Formula; Space group; Case; Functional; Remark; E_surf [J m-2]
In₂Ga₂AlP₅; Imm2; (010) facet, 7.9 Å film; LDA; doubtful: it includes the strain energy of another functional's geometry; 0.89